DFT results

crystal; system; functional; remark; result
aqueous cleavage of the Si-O bond of Si(CH3)3-OSi(OH)3 (a cluster model of a silylated oxide or low-k film) by acetic acid; associative pathway, 3 additional explicit waters, etchant concentration 1 mol/L; ωB97M-V/C-PCM//B3LYP-D4; "this method missed its lab check; the change with temperature is unreliable"; lg(k/s⁻¹) per bond from Eyring theory at 80 °C and c(etchant) = 1 mol/L -9.6
aqueous cleavage of the Si-O bond of Si(OSi(OH)3)F2-OSi(OH)3 (a cluster model of SiO2) by H3PO4; associative pathway, 3 additional explicit waters, etchant concentration 1 mol/L; LC-ωPBE-D3(BJ)/SMD//B3LYP-D4; "this method missed its lab check; the change with temperature is unreliable"; "lg(k/s⁻¹) per bond from Eyring theory at 80 °C and c(etchant) = 1 mol/L 4.6; lg(k/s⁻¹) per bond from Eyring theory at 160 °C and c(etchant) = 1 mol/L 3.9"
reaction of HF(aq) with the low-k SiOCH model cluster Si(OH)3-CH3 that cleaves the Si–C bond; associative pathway, 3 additional explicit waters, etchant concentration 1 mol/L; LC-ωPBE-D3(BJ)/SMD//B3LYP-D4; "this method missed its lab check; the change with temperature is unreliable"; lg(k/s⁻¹) per bond from Eyring theory at 80 °C and c(etchant) = 1 mol/L -13.1
the aqueous cleavage of the Si-Br bond of Si(SiH3)3-Br (a cluster model of silicon after a halogen's etch) by HF2⁻; 3 further explicit waters, etchant at 1 mol/L, associative path; ωB97M-V/C-PCM//B3LYP-D4; "this method missed its lab check; the change with temperature is unreliable; rough, as its top isn't a saddle"; lg(k/s⁻¹) per bond from Eyring theory at 80 °C and c(etchant) = 1 mol/L 5.1
the aqueous cleavage of the Si-N bond of SiF2-NH in the ring SiF2NH(SiH2NH)2 (a cluster model of silicon nitride) by acid hydrolysis with H3O⁺; 3 further explicit waters, etchant at 1 mol/L, associative path; PBE0-D3(BJ)/SMD//B3LYP-D4; "this method missed its lab check; the change with temperature is unreliable; ωB97M-V's Si-N barriers are far below those from measured etch rates"; "lg(k/s⁻¹) per bond from Eyring theory at 80 °C and c(etchant) = 1 mol/L 1.8; lg(k/s⁻¹) per bond from Eyring theory at 160 °C and c(etchant) = 1 mol/L 2.0"
aqueous cleavage of the Ga-O bond of Ga(OH)2(H2O)-OSn(OH)3 (a cluster model of an oxide of In, Ga, Zn or Sn, such as IGZO or ITO) by acid hydrolysis with H3O⁺; reactants plus 3 explicit H2O, etchant conc. 1 M, hydrolysis route; ωB97M-V/C-PCM//B3LYP-D4; "this method missed its lab check; the change with temperature is unreliable; the metal has fewer neighbors than in many solids, so may react far more easily than its film; the metal may hold too few waters; ωB97M-V's barriers on metals are below measured ones; forms with a further bridge, which can be much lower, were left out"; "lg(k/s⁻¹) per bond from Eyring theory at 80 °C and c(etchant) = 1 mol/L 3.1; lg(k/s⁻¹) per bond from Eyring theory at 160 °C and c(etchant) = 1 mol/L 4.6"
the aqueous cleavage of the Si-Sn bond of SiH3-SnH3 (a cluster model of SiGeSn) by HF2⁻; 3 further explicit waters, etchant at 1 mol/L, associative path; PBE0-D3(BJ)/SMD//B3LYP-D4; "this method missed its lab check; the change with temperature is unreliable"; lg(k/s⁻¹) per bond from Eyring theory at 80 °C and c(etchant) = 1 mol/L 2.7
H2SO4-induced splitting of Si(OH)2F-OSiH3 (SiO2 model cluster) at its Si–O bond under aqueous conditions; 3 more waters included explicitly, 1 mol dm⁻³ etchant with its components already associated, proceeds associatively; LC-ωPBE-D3(BJ)/SMD//B3LYP-D4; "this method missed its lab check; the change with temperature is unreliable"; "base-10 logarithm of the per-bond Eyring rate in s⁻¹ at 80 °C and a pre-associated etchant concentration of 1 mol L⁻¹ 0.5; base-10 logarithm of the per-bond Eyring rate in s⁻¹ at 160 °C and a pre-associated etchant concentration of 1 mol L⁻¹ 0.9"
aqueous cleavage of the Si-O bond of Si(CH3)2(OSi(CH3)3)-OSi(CH3)3 by acid hydrolysis with H3O⁺; 3 extra explicit H2O, [etchant] = 1 M, direct route, no adduct; PBE0-D3(BJ)/SMD//B3LYP-D4; "this method missed its lab check; the change with temperature is unreliable; the vibrations don't confirm a saddle; probably too high, as the hydronium must stay beside the bond"; "lg(k/s⁻¹) per bond from Eyring theory at 80 °C and c(etchant) = 1 mol/L -2.3; lg(k/s⁻¹) per bond from Eyring theory at 160 °C and c(etchant) = 1 mol/L -1.3"
H3PO4-assisted Si-Ge hydrolysis step in aqueous etching of SiGe (modeled by the Si(GeH3)(OH)2-GeH3 cluster); associative pathway, 3 additional explicit waters, etchant concentration 1 mol/L; PBE0-D3(BJ)/SMD//B3LYP-D4; "this method missed its lab check; the change with temperature is unreliable; ωB97M-V's barriers for Ge and SiGe are far above those from measured etch rates"; "lg(k/s⁻¹) per bond from Eyring theory at 80 °C and c(etchant) = 1 mol/L -0.8; lg(k/s⁻¹) per bond from Eyring theory at 160 °C and c(etchant) = 1 mol/L -0.3"
aqueous cleavage of the Si-N bond of Si(NH2)3-NH2 (a cluster model of silicon nitride) by HO2⁻ (keeping its O-O bond); associative pathway, 3 additional explicit waters, etchant concentration 1 mol/L; PBE0-D3(BJ)/SMD//B3LYP-D4; "this method missed its lab check; the change with temperature is unreliable; ωB97M-V's Si-N barriers are far below those from measured etch rates"; lg(k/s⁻¹) per bond from Eyring theory at 80 °C and c(etchant) = 1 mol/L 4.1
Si–O bond scission in SiF3-OSiH3, a molecular model of SiO2, via acidic hydrolysis with H3O⁺ in water; associative pathway, 3 additional explicit waters, etchant concentration 1 mol/L; PBE0-D3(BJ)/SMD//B3LYP-D4; "this method missed its lab check; the change with temperature is unreliable; probably too high, as the hydronium must stay beside the bond"; "lg(k/s⁻¹) per bond from Eyring theory at 80 °C and c(etchant) = 1 mol/L 1.5; lg(k/s⁻¹) per bond from Eyring theory at 160 °C and c(etchant) = 1 mol/L 1.6"
cleavage of the Si–Ge bond by aqueous F⁻ in the SiHF2-GeH3 cluster model of SiGe; associative pathway, 3 additional explicit waters, etchant concentration 1 mol/L; PBE0-D3(BJ)/SMD//B3LYP-D4; "this method missed its lab check; the change with temperature is unreliable; ωB97M-V's barriers for Ge and SiGe are far above those from measured etch rates"; lg(k/s⁻¹) per bond from Eyring theory at 80 °C and c(etchant) = 1 mol/L 4.7
oxidation of the Ge–H bond in the germanium cluster model Ge(GeH3)3-H by HO2⁻ in water; etchant conc. 1 M, single-step oxidation, 3 added explicit H₂O; r2SCAN-D4/SMD//B3LYP-D4; "this method missed its lab check; the change with temperature is unreliable; ωB97M-V's barriers for Ge and SiGe are far above those from measured etch rates"; lg(k/s⁻¹) per bond from Eyring theory at 80 °C and c(etchant) = 1 mol/L 1.4
Si–O bond scission in Si(OH)3-OSiF3, a molecular model of SiO2, via acidic hydrolysis with H3O⁺ in water; associative pathway, 3 additional explicit waters, etchant concentration 1 mol/L; LC-ωPBE-D3(BJ)/SMD//B3LYP-D4; "this method missed its lab check; the change with temperature is unreliable; probably too high, as the hydronium must stay beside the bond"; "lg(k/s⁻¹) per bond from Eyring theory at 80 °C and c(etchant) = 1 mol/L -0.5; lg(k/s⁻¹) per bond from Eyring theory at 160 °C and c(etchant) = 1 mol/L 0.3"
W-O bond breaking by OH⁻(aq) in WO3 modeled as a WO2(OH)-OWO2OH cluster; reactants plus 6 explicit H2O, etchant conc. 1 M, hydrolysis route; r2SCAN-D4/SMD//B3LYP-D4; "this method missed its lab check; the change with temperature is unreliable; the metal has fewer neighbors than in many solids, so may react far more easily than its film; the metal may hold too few waters; ωB97M-V's barriers on metals are below measured ones; forms with a further bridge, which can be much lower, were left out"; lg(k/s⁻¹) per bond from Eyring theory at 80 °C and c(etchant) = 1 mol/L 10.6
aqueous reaction between the HF2⁻ anion and Si(OH)2F-H that breaks the Si–H bond; associative pathway, 3 additional explicit waters, etchant concentration 1 mol/L; LC-ωPBE-D3(BJ)/SMD//B3LYP-D4; "this method missed its lab check; the change with temperature is unreliable"; lg(k/s⁻¹) per bond from Eyring theory at 80 °C and c(etchant) = 1 mol/L 1.9
water attack on the SiN_x model cluster SiF3-NH2 in the aqueous phase with rupture of the Si–N bond; associative pathway in pure water, 3 extra explicit H2O; PBE0-D3(BJ)/SMD//B3LYP-D4; "this method missed its lab check; the change with temperature is unreliable; ωB97M-V's Si-N barriers are far below those from measured etch rates"; "decadic logarithm of the Eyring–Polanyi rate per bond in s⁻¹ at 80 °C in neat water 7.2; decadic logarithm of the Eyring–Polanyi rate per bond in s⁻¹ at 160 °C in neat water 8.1"
the aqueous cleavage of the Ga-N bond of [Ga(OH)3-NH2]⁻ (a cluster model of GaN in an alkali) by water; 3 further explicit waters, in pure water, hydrolysis; r2SCAN-D4/SMD//B3LYP-D4; "this method missed its lab check; the change with temperature is unreliable; the metal has fewer neighbors than in many solids, so may react far more easily than its film; the metal may hold too few waters; ωB97M-V's barriers on metals are below measured ones"; "decadic logarithm of the Eyring–Polanyi rate per bond in s⁻¹ at 80 °C in neat water 11.6; decadic logarithm of the Eyring–Polanyi rate per bond in s⁻¹ at 160 °C in neat water 12.1"
wet-etch step in which HF in water breaks the Si-Cl bond of SiCl2(OH)-Cl; associative pathway, 3 additional explicit waters, etchant concentration 1 mol/L; DLPNO-CCSD(T)/CBS//B3LYP-D4 plus ωB97M-V/SMD solvation; "this method missed its lab check; the change with temperature is unreliable"; lg(k/s⁻¹) per bond from Eyring theory at 80 °C and c(etchant) = 1 mol/L 3.4
Si-Si scission by HF2⁻(aq) (Si model cluster: SiH(SiH3)(OH)-SiH3); associative pathway, 3 additional explicit waters, etchant concentration 1 mol/L; ωB97M-V/C-PCM//B3LYP-D4; "this method missed its lab check; the change with temperature is unreliable"; lg(k/s⁻¹) per bond from Eyring theory at 80 °C and c(etchant) = 1 mol/L 2.2
the aqueous cleavage of the Si-O bond of SiF3-OGe(OH)3 (a cluster model of SiGe's oxide) by F⁻; 3 further explicit waters, etchant at 1 mol/L, associative path; LC-ωPBE-D3(BJ)/SMD//B3LYP-D4; "this method missed its lab check; the change with temperature is unreliable"; lg(k/s⁻¹) per bond from Eyring theory at 80 °C and c(etchant) = 1 mol/L 7.2
the aqueous cleavage of the Si-H bond of Si(AsH2)(SiH3)(OH)-H (a cluster model of silicon with arsenic) by OH⁻; 3 further explicit waters, etchant at 1 mol/L, associative path; ωB97M-V/C-PCM//B3LYP-D4; "this method missed its lab check; the change with temperature is unreliable"; lg(k/s⁻¹) per bond from Eyring theory at 80 °C and c(etchant) = 1 mol/L 5.3
aqueous cleavage of the Si-H bond of Si(OSiH3)3-H (a cluster model of silicon's native oxide) by water (helped by HF); associative pathway, 3 additional explicit waters, etchant concentration 1 mol/L; r2SCAN-D4/SMD//B3LYP-D4; "this method missed its lab check; the change with temperature is unreliable"; lg(k/s⁻¹) per bond from Eyring theory at 80 °C and c(etchant) = 1 mol/L -3.0
Ti–N bond breaking by HF2⁻(aq) in the Ti(OH)3-NH2 cluster model of an oxidized Ti nitride surface; microsolvated by 3 extra waters, 1 mol/L etchant, metal binds the entering ligand first; PBE0-D3(BJ)/SMD//B3LYP-D4; "this method missed its lab check; the change with temperature is unreliable; the metal has fewer neighbors than in many solids, so may react far more easily than its film; the metal may hold too few waters; ωB97M-V's barriers on metals are below measured ones"; lg(k/s⁻¹) per bond from Eyring theory at 80 °C and c(etchant) = 1 mol/L 8.8
the aqueous cleavage of the Si-Si bond of Si(SiH3)(OH)2-SiH3 (a cluster model of silicon) by H3PO4; 3 further explicit waters, etchant at 1 mol/L, direct path with no adduct; PBE0-D3(BJ)/SMD//B3LYP-D4; "this method missed its lab check; the change with temperature is unreliable"; "lg(k/s⁻¹) per bond from Eyring theory at 80 °C and c(etchant) = 1 mol/L -2.1; lg(k/s⁻¹) per bond from Eyring theory at 160 °C and c(etchant) = 1 mol/L -1.4"
oxidation of the Si–Si bond in the silicon cluster model SiH(SiH3)2-SiH3 by ClO⁻ in aqueous solution; etchant conc. 1 M, single-step oxidation, 3 added explicit H₂O; LC-ωPBE-D3(BJ)/SMD//B3LYP-D4; "this method missed its lab check; the change with temperature is unreliable"; lg(k/s⁻¹) per bond from Eyring theory at 80 °C and c(etchant) = 1 mol/L 0.0
H3PO4-induced splitting of SiH2(GeH3)-GeH3 (SiGe model cluster) at its Si–Ge bond under aqueous conditions; 3 extra explicit H2O, [etchant] = 1 M, direct route, no adduct; r2SCAN-D4/SMD//B3LYP-D4; "this method missed its lab check; the change with temperature is unreliable; ωB97M-V's barriers for Ge and SiGe are far above those from measured etch rates"; "lg(k/s⁻¹) per bond from Eyring theory at 80 °C and c(etchant) = 1 mol/L -5.8; lg(k/s⁻¹) per bond from Eyring theory at 160 °C and c(etchant) = 1 mol/L -4.2"
reaction in water in which HF and H3O⁺ jointly split the Ge–N bond of a Ge(OH)3-NH2 cluster mimicking an oxidized germanium nitride surface; 3 more waters included explicitly, 1 mol dm⁻³ etchant with its components already associated, proceeds associatively; r2SCAN-D4/SMD//B3LYP-D4; "this method missed its lab check; the change with temperature is unreliable"; base-10 logarithm of the per-bond Eyring rate in s⁻¹ at 80 °C and a pre-associated etchant concentration of 1 mol L⁻¹ 4.4
breaking of the Si–N bond by an aqueous HF2⁻ ion in a Si(OSiH3)(NH2)2-NHSiH3 cluster representing silicon oxynitride; associative pathway, 3 additional explicit waters, etchant concentration 1 mol/L; r2SCAN-D4/SMD//B3LYP-D4; "this method missed its lab check; the change with temperature is unreliable; probably overstates the barrier, as another protonated group would leave first; ωB97M-V's Si-N barriers are far below those from measured etch rates"; lg(k/s⁻¹) per bond from Eyring theory at 80 °C and c(etchant) = 1 mol/L 1.0
aqueous reaction between the HF2⁻ anion and SiCl(OH)2-Cl that breaks the Si–Cl bond; associative pathway, 3 additional explicit waters, etchant concentration 1 mol/L; r2SCAN-D4/SMD//B3LYP-D4; "this method missed its lab check; the change with temperature is unreliable"; lg(k/s⁻¹) per bond from Eyring theory at 80 °C and c(etchant) = 1 mol/L 7.4
aqueous cleavage of the Si-N bond of Si(OSi(OH)3)(OH)2-NHSiH3 (a cluster model of nitride with silica on it) by water (helped by H3PO4); associative pathway, 3 additional explicit waters, etchant concentration 1 mol/L; PBE0-D3(BJ)/SMD//B3LYP-D4; "this method missed its lab check; the change with temperature is unreliable; ωB97M-V's Si-N barriers are far below those from measured etch rates"; "lg(k/s⁻¹) per bond from Eyring theory at 80 °C and c(etchant) = 1 mol/L 5.6; lg(k/s⁻¹) per bond from Eyring theory at 160 °C and c(etchant) = 1 mol/L 4.7"